Simulation summary

Formula  Space group  System  Functional  Remark  Result
HfGeSi2O8  I-4m2  -  PBE  -  reciprocal of the direction-averaged inverse hole effective mass 2.066 m₀
Sr2SnTiO6  P4/mmm  -  PBEsol  doubtful  reciprocal of the direction-averaged inverse hole effective mass 1.071 m₀
Mg2GeSiO6  Cc  +4.5% shear strain between [100] and [010]  RPBE  -  reciprocal of the direction-averaged inverse hole effective mass 3.917 m₀
LaNbO4  P-4m2  -  rSCAN  -  reciprocal of the direction-averaged inverse hole effective mass 6.260 m₀
Sn2S3Se  Imm2  +2.4% [100] uniaxial strain, lateral dimensions fixed  PBEsol  doubtful  reciprocal of the direction-averaged inverse hole effective mass 0.756 m₀
YSc3GaN5  Cm  on the lattice of YSc3InN5  PBE  -  reciprocal of the direction-averaged inverse hole effective mass 0.531 m₀
TaNbSe2S2I4  -  ultrathin sheet, uniaxial strain of +3% in the sheet plane, transverse to the shortest primitive vector, no Poisson relaxation  PBEsol  doubtful  reciprocal of the direction-averaged inverse hole effective mass 1.549 m₀
barium manganese trioxide  R3m  +1.5% (0001) biaxial strain  PBEsol  doubtful  reciprocal of the direction-averaged inverse hole effective mass 3.470 m₀
In6P5As  P3m1  -  r2SCAN  -  reciprocal of the direction-averaged inverse hole effective mass 0.176 m₀
Ba2TiSnO6  P4/mmm  +1.5% [100] uniaxial strain, lateral dimensions fixed  PBEsol  doubtful  reciprocal of the direction-averaged inverse hole effective mass 1.098 m₀
NaLi2CuHfSe4  P-42m  -  PBE  doubtful  reciprocal of the direction-averaged inverse hole effective mass 1.837 m₀
thenardite (anhydrous sodium sulfate)  Fddd  +3% biaxial strain in (001), no Poisson relaxation  r2SCAN  doubtful  reciprocal of the direction-averaged inverse hole effective mass 6.867 m₀
Sc3YB2N6  Cm  -  LDA  -  reciprocal of the direction-averaged inverse hole effective mass 1.483 m₀
chromium diiodide  P2_1  +4.5% biaxial strain in (010), no Poisson relaxation  SCAN  doubtful  reciprocal of the direction-averaged inverse hole effective mass 2.416 m₀
Pb2ZrSnO6  Pmm2  -  vdW-DF-cx  doubtful  reciprocal of the direction-averaged inverse hole effective mass 1.753 m₀
KBiO2  R-3m  at 7.5 GPa  r2SCAN  doubtful  reciprocal of the direction-averaged inverse hole effective mass 1.995 m₀
GeSi3O8  C2/m  +0.75% (100) biaxial strain  PBEsol  -  reciprocal of the direction-averaged inverse hole effective mass 1.242 m₀; energy relative to the unstrained structure 1.404 meV/atom; average in-plane stress (tensile positive) 3.981 GPa
wurtzite tin monocarbide  -  +1.5% biaxial strain in (0001), no Poisson relaxation  optB88-vdW  -  reciprocal of the direction-averaged inverse hole effective mass 0.141 m₀; energy relative to the unstrained structure 6.904 meV/atom; average in-plane stress (tensile positive) 4.098 GPa
Al4AsSb3  Cm  -1.5% (010) biaxial strain  PBE  -  reciprocal of the direction-averaged inverse hole effective mass 0.191 m₀; energy relative to the unstrained structure 4.589 meV/atom; average in-plane stress (tensile positive) -1.734 GPa
MgCdZn2S4  Pm  -  PBEsol+D3(BJ)  doubtful  reciprocal of the direction-averaged inverse hole effective mass 0.409 m₀
CdZn7O8  Amm2  same cell size and shape as MgZn7O8  AM05  -  reciprocal of the direction-averaged inverse hole effective mass 0.373 m₀
ditin trioxide  P2_1/c  -  LAK  -  reciprocal of the direction-averaged inverse hole effective mass 1.415 m₀
CdZnAl4O8  F-43m  -  optB88-vdW  doubtful  reciprocal of the direction-averaged inverse hole effective mass 0.904 m₀
CaH12O6Br2  P321  +0.5% strain applied along the [0001] axis  vdW-DF-cx  -  reciprocal of the direction-averaged inverse hole effective mass 1.293 m₀
BaSrHf2O6  P4/mmm  -1.2% strain applied along the [001] axis  PBEsol  doubtful  reciprocal of the direction-averaged inverse hole effective mass 1.178 m₀
Hf2SnSiO8  I-4m2  -  LAK  doubtful  reciprocal of the direction-averaged inverse hole effective mass 3.596 m₀
Cs2AuCuO2  C2/m  -  PBEsol  -  reciprocal of the direction-averaged inverse hole effective mass 0.541 m₀; VRH shear modulus G 6.15 GPa; polycrystalline Young's modulus (Hill) 16.71 GPa; VRH Poisson's ratio 0.358; longitudinal acoustic velocity (polycrystalline average) 2.222 km/s
Ga5As4Sb  Cm  -  r2SCAN+D3(BJ)  -  reciprocal of the direction-averaged inverse hole effective mass 0.102 m₀
In2Ga3Al3N8  Pm  +1% biaxial strain in (100), no Poisson relaxation  PBEsol  -  reciprocal of the direction-averaged inverse hole effective mass 0.508 m₀; energy relative to the unstrained structure 2.821 meV/atom; average in-plane stress (tensile positive) 3.893 GPa
Ge5Si  Imm2  +0.75% (001) biaxial strain  mBJ  -  reciprocal of the direction-averaged inverse hole effective mass 0.141 m₀
Cs2MoTlF6  Fm-3m  -  PBE  doubtful  reciprocal of the direction-averaged inverse hole effective mass 8.637 m₀
HfSi5N8  I-4  -  PBEsol  doubtful  reciprocal of the direction-averaged inverse hole effective mass 1.918 m₀